DFT results

## an isolated pair of neutral Ti and Xe atoms, lowest electronic state found, spin-unrestricted
scalar-relativistic PBE0 results
remark: unlike r2SCAN's
difference between the numbers of majority- and minority-spin electrons at 0.3 Å: 2
difference between the numbers of majority- and minority-spin electrons at 0.35 Å: 2
difference between the numbers of majority- and minority-spin electrons at 1.5 Å: 2
difference between the numbers of majority- and minority-spin electrons at 1.8 Å: 2

## pair of neutral Ti and Zr atoms in vacuum, spin-polarized (unrestricted), lowest state found
scalar-relativistic LDA results
remark: unlike r2SCAN's
difference between the numbers of majority- and minority-spin electrons at 1.6 Å: 2

## an isolated pair of neutral Sb and Re atoms, lowest electronic state found, spin-unrestricted
scalar-relativistic r2SCAN results
difference between the numbers of majority- and minority-spin electrons at 1 Å: 0.00
difference between the numbers of majority- and minority-spin electrons at 1.1 Å: 0.00
difference between the numbers of majority- and minority-spin electrons at 1.2 Å: 0.00
difference between the numbers of majority- and minority-spin electrons at 1.3 Å: 0.00
difference between the numbers of majority- and minority-spin electrons at 1.4 Å: 0.00
difference between the numbers of majority- and minority-spin electrons at 1.5 Å: 2

## pair of neutral K and Zn atoms in vacuum, spin-polarized (unrestricted), lowest state found
scalar-relativistic r2SCAN results
difference between the numbers of majority- and minority-spin electrons at 3 Å: 1
difference between the numbers of majority- and minority-spin electrons at 3.25 Å: 1

## an isolated pair of neutral Y and Re atoms, lowest electronic state found, spin-unrestricted
scalar-relativistic r2SCAN results
difference between the numbers of majority- and minority-spin electrons at 0.35 Å: 2
difference between the numbers of majority- and minority-spin electrons at 0.4 Å: 2
difference between the numbers of majority- and minority-spin electrons at 0.45 Å: 0.00
difference between the numbers of majority- and minority-spin electrons at 0.5 Å: 0.00
difference between the numbers of majority- and minority-spin electrons at 0.6 Å: 0.00
difference between the numbers of majority- and minority-spin electrons at 0.7 Å: 0.00

## pair of neutral Be and Y atoms in vacuum, spin-polarized (unrestricted), lowest state found
scalar-relativistic r2SCAN results
difference between the numbers of majority- and minority-spin electrons at 2.4 Å: 3

## an isolated pair of neutral Ru and Te atoms, lowest electronic state found, spin-unrestricted
scalar-relativistic Hartree-Fock results
remark: unlike r2SCAN's
difference between the numbers of majority- and minority-spin electrons at 1.8 Å: 4

## pair of neutral He and I atoms in vacuum, spin-polarized (unrestricted), lowest state found
scalar-relativistic r2SCAN results
difference between the numbers of majority- and minority-spin electrons at 0.1 Å: 1
difference between the numbers of majority- and minority-spin electrons at 0.125 Å: 1
difference between the numbers of majority- and minority-spin electrons at 0.15 Å: 1
difference between the numbers of majority- and minority-spin electrons at 0.2 Å: 1
difference between the numbers of majority- and minority-spin electrons at 0.25 Å: 1
difference between the numbers of majority- and minority-spin electrons at 0.3 Å: 1

## pair of neutral Te and Cs atoms in vacuum, spin-polarized (unrestricted), lowest state found
scalar-relativistic ωB97M-V results
remark: unlike r2SCAN's
difference between the numbers of majority- and minority-spin electrons at 0.6 Å: 3

## pair of neutral Se and Os atoms in vacuum, spin-polarized (unrestricted), lowest state found
scalar-relativistic LDA results
remark: unlike r2SCAN's
difference between the numbers of majority- and minority-spin electrons at 1.1 Å: 0.00
difference between the numbers of majority- and minority-spin electrons at 1.8 Å: 0.00
difference between the numbers of majority- and minority-spin electrons at 2 Å: 2

## pair of neutral Zn and La atoms in vacuum, spin-polarized (unrestricted), lowest state found
scalar-relativistic r2SCAN results
difference between the numbers of majority- and minority-spin electrons at 0.3 Å: 1
difference between the numbers of majority- and minority-spin electrons at 0.35 Å: 1
difference between the numbers of majority- and minority-spin electrons at 0.4 Å: 1
difference between the numbers of majority- and minority-spin electrons at 0.45 Å: 3
difference between the numbers of majority- and minority-spin electrons at 0.5 Å: 3
difference between the numbers of majority- and minority-spin electrons at 0.6 Å: 5

## pair of neutral Cr and Cu atoms in vacuum, spin-polarized (unrestricted), lowest state found
scalar-relativistic MP2 results
remark: less sure, as one determinant describes the pair poorly; unlike r2SCAN's
difference between the numbers of majority- and minority-spin electrons at 1 Å: 1